Computed values

formula; space group; system; theory; density of electronic states g(E) within roughly 0.4 eV on either side of the Fermi level [states/eV per atom]
ordered Sn0.3Si0.7; Imm2, #44; nitrogen-on-silicon substitution (NSi) (site 1 of 7), on 1 of 21 sublattice sites; r2SCAN; 0.148